DFT results

[HSE] an O vacancy with added S near the interface of amorphous Al2O3 on amorphous InGaZnO4, 2.4 Å into the amorphous InGaZnO4 from interface 1 (remark: one site in one model; a nearby site is lower; a lower state of another sort isn't counted; a lower structure may be missing; not checked against measurements): S binding energy with EF at the conduction band edge of a-InGaZnO4 (free-atom reference, positive = bound) = 4.73 eV
[r²SCAN] polar orthorhombic (Pca21) ZrO2 with Sr on 6.25% of the cation sites and compensating vacancies on 3.12% of the O sites, with the dopants filling adjacent cation planes in turn, normal to the polar phase's c axis, stress-free, Zr30Sr2O62 cell, single domain, axis 1 the long one and 3 along the polarization as counted from fluorite (remark: not checked against measurements): piezoelectric constant e31 = -1.04 C/m2, piezoelectric constant e32 = -2.26 C/m2, piezoelectric constant e15 = -0.20 C/m2, piezoelectric constant e24 = 0.65 C/m2
[transition-state theory on RPBE//r2SCAN+rVV10] amorphous SiO2 with 4.1 OH per nm², reaction O-H* + O-SiH2I* → (O)2SiH2* + HI (later ligand exchange; following O-H* + SiH2I2 → O-SiH2I* + HI; the grafted Si is bonded to one O of the surface), 1.45 nm² cell (remark: r2SCAN+rVV10 missed its lab check on barriers; one patch of a glass that a learned potential made): log10 k (k in s⁻¹) at 100 °C = -0.7, log10 k (k in s⁻¹) at 200 °C = 1.8, log10 k (k in s⁻¹) at 300 °C = 3.3, log10 k (k in s⁻¹) at 400 °C = 4.4
[r²SCAN] beta-trisilicon tetranitride [P63/m], substitutional Pd impurity at the Si site (Pd(Si)) (remark: the spin is unsure): number of unpaired electrons in the +2 charge state = 0.0, number of unpaired electrons in the +1 charge state = 1, number of unpaired electrons in the -3 charge state = 1, number of unpaired electrons in the -4 charge state = 0.0, local magnetic moment on the Pd atom in charge state +1, within its PAW sphere = 0.35 μ_B, local magnetic moment on the Pd atom in charge state -3, within its PAW sphere = 0.55 μ_B
[ωB97X-D3(BJ)] gaseous RhI4, name: rhodium tetraiodide: ZPVE = 0.074 eV, lowest vibrational frequency in the harmonic approximation = 30 cm-1, highest vibrational frequency in the harmonic approximation = 284 cm-1
[r²SCAN] monoclinic zirconium oxide [P21/c], substitutional Ru impurity at the Zr site (Ru(Zr)), net spin 0 μB at charge -2 and 1 μB at charge -3 (remark: a lower electronic state was found; one charge is never the lowest (negative U); one charge would lose its carrier to a band; from an extrapolated curve; such values missed their lab check): Franck–Condon energy EFC in final charge state -3, from the ground-state geometry of initial charge state -2 = 2.03 eV
[r2SCAN+rVV10] H-covered Si(111), reaction Si2H6(g) + H* → Si2H5* + H2(g) (exchange with a surface group; the molecule's Si atom gives one of its own H atoms to the leaving group, and takes the surface's) at a surface Si atom, 1.15 nm² cell (remark: not checked against measurements): ΔE‡ relative to the adsorbed reactants = 2.14 eV, ΔE‡ relative to separated reactants = 1.94 eV, reverse activation barrier Ea,r with respect to the adsorbed products = 2.27 eV, overall energy barrier including desorption (largest rise from any state to a subsequent one) = 2.14 eV
[HSE06 on r2SCAN geometries] amorphous oxide with a metal composition of In:Ga:Zn = 1:3:6, Zn atom (neighbours O at 1.87, 1.96 and 1.98 Å; nearest metal Zn at 2.86 Å; 1.7 Å from the defect) with the most spin in its sphere at an O vacancy (charge +1; the missing O was bonded to 1 Ga and 3 Zn; nearest metals Zn at 1.7 Å, Zn at 1.9 Å, Zn at 2.2 Å, Zn at 2.9 Å and Ga at 2.9 Å) (remark: not checked against measurements; a learned potential made the glass; the isotropic part lacks core polarization; this form is never the stable one in HSE06): Fermi contact term a_iso for ⁶⁷Zn = 174 MHz, ⁶⁷Zn hyperfine tensor eigenvalue closest to zero = 165 MHz, principal ⁶⁷Zn HFCC (middle in magnitude) = 167 MHz, ⁶⁷Zn hyperfine coupling Azz (largest-magnitude principal value) = 191 MHz
[LDA] tetragonal (P42/nmc) HfO2 with Be on 3.12% of the cation sites and compensating vacancies on 1.56% of the O sites, stress-free, one quasi-random Hf31BeO63 cell (remark: not checked against measurements; the tetragonal cell is distorted, and is tetragonal only on average): min(apc, bpc, cpc) = 5.012 angstrom, intermediate pseudo-cubic cell parameter = 5.014 angstrom, longest cell edge in the pseudocubic setting = 5.098 angstrom
[HSE06 on r2SCAN geometries] amorphous oxide with a metal composition of In:Ga:Zn = 2:1:2, Ga atom (neighbours O at 1.88, 1.91 and 1.94 Å; nearest metal In at 2.99 Å; 1.81 Å from the defect) with the most spin in its sphere at an O vacancy holding one H (charge 0; as H on metal; the missing O was bonded to 3 In and 1 Ga; nearest metals Ga at 1.8 Å, In at 2.4 Å, In at 2.5 Å, In at 2.6 Å and Ga at 3.4 Å) (remark: a learned potential made the glass; it may ionize in a larger cell; this form is never the stable one in HSE06): integrated s spin density within the atom's PAW sphere = 0.189 electrons, p-projected spin density integrated over the atomic PAW sphere = 0.131 electrons, on-site d spin population (PAW sphere) = 0.000 electrons
[r2SCAN+rVV10//rev-vdW-DF2] elementary step CoCl* + H* → Co* + HCl* on CoSi2(111) with Si termination (remark: this method puts whole depositions too far uphill): ΔE_rxn (species adsorbed separately) = 1.05 eV
[transition-state theory on optB88-vdW//r2SCAN+rVV10] a-TiO2 with an OH site density of 4.1 sites/nm², reaction O-H* + Ti(NMe2)4 → O-Ti(NMe2)3* + HNMe2 (Ti(NMe2)4 = tetrakis(dimethylamido)titanium) at a full inhibitor layer of butanethiol (bound by BuSH + OH* → C4H9S* + H2O; 2.7 per nm²), less one molecule per cell,, 1.46 nm² cell, gas at 10 Pa (remark: not checked against measurements; one patch of a glass that a learned potential made; with estimated vibrations): lg(r_net / s⁻¹) per site, competing pathways excluded, T = 150 °C = 4.2, lg(r_net / s⁻¹) per site, competing pathways excluded, T = 250 °C = 4.2, lg(r_net / s⁻¹) per site, competing pathways excluded, T = 350 °C = 4.1
[HSE] bixbyite indium sesquioxide [Ia-3], N–vacancy defect pair (N(O)–V(In)), in its lowest form at each charge (remark: not checked against measurements): ΔEf (q = +2, EF = E_VBM) at a hydrostatic volume change ΔV/V0 = -1.5% = 61 meV, ΔEf (q = +2, EF = E_VBM) at a hydrostatic volume change ΔV/V0 = +1.5% = -80 meV, formation energy relative to the unstrained crystal at -2% biaxial strain in the (001) plane, most stable orientation, defect charge +2, Fermi energy at the valence band edge = 74 meV, formation energy relative to the unstrained crystal at +2% biaxial strain in the (001) plane, most stable orientation, defect charge +2, Fermi energy at the valence band edge = -130 meV, formation energy at -1% strain under [110] uniaxial stress relative to the unstrained crystal, charge state +2, energetically most favourable orientation, Fermi level at the valence band maximum = 2 meV, formation energy at +1% strain under [110] uniaxial stress relative to the unstrained crystal, charge state +2, energetically most favourable orientation, Fermi level at the valence band maximum = -39 meV
[HSE06 on r2SCAN+rVV10 geometries] polar orthorhombic (Pca21) Hf0.5Zr0.5O2 with Ti on 6.25% of the cation sites, (111) film at +2% biaxial strain, one quasi-random Hf15Zr15Ti2O64 cell, uniform polarization reversal with oxygen crossing the cation planes, through Pbcm (remark: not checked against measurements): polarization switching barrier = 191.8 meV per formula unit
[r²SCAN] Cl-segregated Rh(111)/wz-AlN(000-1) coincidence interface, N-terminated, substituting for Rh 2.7 Å from the interface plane, one solute atom per 0.75 nm², matched at 4:3 surface cells, rotated by 30°, AlN strained by -0.1% and -0.1% (remark: not checked against measurements; an idealized interface, with no sites tried inside the AlN): E_seg relative to a substitutional site in bulk Rh (negative if bound) = -0.18 eV
[BEEF-vdW on rescaled rev-vdW-DF2 geometries] atomic Si on the Ir(111) surface, 1.7 Si atoms/nm², most stable site (remark: the same calculation in rev-vdW-DF2 missed its lab check on pure metals): adsorption energy (Si taken from solid Si, negative if exothermic) = -1.22 eV